## amorphous InGaO_x (In/Ga = 2/1), In atom (bonded to 5 O; 3.21 Å from the defect) at an O vacancy holding one H (charge -1; as H on metal; the missing O was bonded to 2 In and 1 Ga; nearest metals Ga at 1.9 Å, In at 2.1 Å, In at 2.3 Å, In at 3.2 Å and Ga at 3.3 Å)
r²SCAN results
remark: such values missed their lab check, which had only other elements; a learned potential made the glass; metals trap two of the electrons, and in HSE06 such forms are almost never as stable as charge +1
¹¹⁵In quadrupole coupling C_Q (eQV_zz/h): -164 MHz
EFG asymmetry parameter η: 0.74

## amorphous 2:1:3 indium-gallium-zinc oxide, In atom (bonded to 6 O; 3.90 Å from the defect) at an O vacancy holding one H (charge -1; as H on metal; the missing O was bonded to 1 Ga and 3 Zn; nearest metals Ga at 1.8 Å, Zn at 1.9 Å, Zn at 2.5 Å, Zn at 2.9 Å and Zn at 3.3 Å)
HSE06 on r2SCAN geometries results
remark: such values missed their lab check, which had only other elements; a learned potential made the glass; it may ionize in a larger cell; metals trap two of the electrons, and in HSE06 such forms are almost never as stable as charge +1
¹¹⁵In quadrupole coupling C_Q (eQV_zz/h): -371 MHz

## amorphous InGaO_x (In/Ga = 1/2), In atom (bonded to 5 O; 3.61 Å from the defect) at an O vacancy holding one H (charge +1; as H on metal; the missing O was bonded to 2 Ga; nearest metals Ga at 1.8 Å, Ga at 2.0 Å, Ga at 2.7 Å, In at 3.3 Å and In at 3.6 Å)
r²SCAN results
remark: such values missed their lab check, which had only other elements; a learned potential made the glass
¹¹⁵In quadrupole coupling C_Q (eQV_zz/h): -237 MHz
EFG asymmetry parameter η: 0.78

## amorphous InZnO_x (In/Zn = 5/1), In atom (bonded to 6 O and 1 H; to 6 O without the defect; 2.28 Å from the defect) at an O vacancy holding two H (charge 0; as two H on metals; the missing O was bonded to 2 In and 1 Zn; nearest metals Zn at 1.9 Å, In at 2.2 Å, In at 2.4 Å, Zn at 3.2 Å and In at 3.4 Å)
LAK on r2SCAN geometries results
remark: such values missed their lab check, which had only other elements; a learned potential made the glass; the structure isn't a minimum in HSE06
¹¹⁵In quadrupole coupling C_Q (eQV_zz/h): -284 MHz

## amorphous In-Zn oxide (In:Zn = 2:1), In atom (bonded to 4 O; to 5 O without the defect; 2.03 Å from the defect) at an O vacancy (charge +2; the missing O was bonded to 3 In; nearest metals In at 2.0 Å, In at 2.5 Å, In at 3.4 Å, In at 3.5 Å and In at 3.7 Å)
HSE06 on r2SCAN geometries results
remark: such values missed their lab check, which had only other elements; a learned potential made the glass
¹¹⁵In quadrupole coupling C_Q (eQV_zz/h): 372 MHz

## amorphous 5:1:6 indium-gallium-zinc oxide, In atom (bonded to 6 O; to 5 O without the defect; 3.92 Å from the defect) at an O vacancy holding two H (charge 0; as two H on metals; the missing O was bonded to 1 In and 2 Zn; nearest metals Zn at 1.9 Å, In at 2.1 Å, Zn at 2.1 Å, Zn at 2.8 Å and Zn at 3.0 Å)
r²SCAN results
remark: such values missed their lab check, which had only other elements; a learned potential made the glass; includes a lasting rearrangement of the glass
¹¹⁵In quadrupole coupling C_Q (eQV_zz/h): -305 MHz
EFG asymmetry parameter η: 0.65

## amorphous InZnO_x (In/Zn = 1/2), In atom (bonded to 5 O; 3.45 Å from the defect) at an O vacancy holding one H (charge +1; as H on metal; the missing O was bonded to 1 In and 3 Zn; nearest metals Zn at 1.9 Å, Zn at 2.0 Å, In at 2.3 Å, Zn at 2.6 Å and Zn at 3.4 Å)
LAK on r2SCAN geometries results
remark: such values missed their lab check, which had only other elements; a learned potential made the glass
¹¹⁵In quadrupole coupling C_Q (eQV_zz/h): -162 MHz

## amorphous InZnO_x (In/Zn = 1/3), In atom (bonded to 6 O; 3.61 Å from the defect) at an O vacancy with one H 3.9 Å away (charge -1; as H on metal; the missing O was bonded to 1 In and 3 Zn; the metals nearest to the vacant site are Zn at 1.5 Å, Zn at 1.7 Å, Zn at 1.8 Å, Zn at 2.6 Å and Zn at 2.9 Å)
LAK on r2SCAN geometries results
remark: such values missed their lab check, which had only other elements; a learned potential made the glass; metals trap two of the electrons, and in HSE06 such forms are almost never as stable as charge +1
¹¹⁵In quadrupole coupling C_Q (eQV_zz/h): 143 MHz

## amorphous InGaO_x (In/Ga = 1/5), In atom (bonded to 6 O; 3.43 Å from the defect) at an O vacancy (charge +2; the missing O was bonded to 1 In and 2 Ga; nearest metals Ga at 2.5 Å, In at 2.7 Å, In at 3.4 Å, Ga at 3.6 Å and Ga at 3.7 Å)
r²SCAN results
remark: such values missed their lab check, which had only other elements; a learned potential made the glass; includes a lasting rearrangement of the glass
¹¹⁵In quadrupole coupling C_Q (eQV_zz/h): -150 MHz
EFG asymmetry parameter η: 0.75

## amorphous InZnO_x (In/Zn = 1/1), In atom (bonded to 6 O; 3.44 Å from the defect) at interstitial H (charge +1; as a hydroxyl; nearest metals Zn at 2.5 Å, Zn at 2.5 Å, In at 2.6 Å, Zn at 2.9 Å and Zn at 2.9 Å)
LAK on r2SCAN geometries results
remark: such values missed their lab check, which had only other elements; a learned potential made the glass
¹¹⁵In quadrupole coupling C_Q (eQV_zz/h): -180 MHz

## amorphous 2:1:2 indium-gallium-zinc oxide, In atom (bonded to 5 O; to 4 O without the defect; 2.66 Å from the defect) at interstitial H (charge -1; as a hydroxyl; nearest metals Zn at 2.5 Å, In at 2.7 Å, In at 2.8 Å, In at 3.0 Å and Zn at 3.1 Å)
r²SCAN results
remark: such values missed their lab check, which had only other elements; a learned potential made the glass; metals trap two of the electrons, and in HSE06 such forms are almost never as stable as charge +1; includes a lasting rearrangement of the glass
¹¹⁵In quadrupole coupling C_Q (eQV_zz/h): 209 MHz
EFG asymmetry parameter η: 0.52

## amorphous 4:1:1 indium-gallium-zinc oxide, In atom (with a share of the trapped electrons; neighbours O at 2.12 and 2.16 Å; H at 1.82 Å; nearest metal In at 2.86 Å; 1.44 Å from the defect) at an O vacancy holding one H (charge -1; as H on metal; the missing O was bonded to 3 In; nearest metals In at 1.4 Å, In at 2.2 Å, In at 2.6 Å, In at 3.6 Å and Ga at 3.8 Å)
LAK on r2SCAN geometries results
remark: such values missed their lab check, which had only other elements; a learned potential made the glass; metals trap two of the electrons, and in HSE06 such forms are almost never as stable as charge +1; includes a lasting rearrangement of the glass
¹¹⁵In quadrupole coupling C_Q (eQV_zz/h): -318 MHz
EFG asymmetry parameter η: 0.66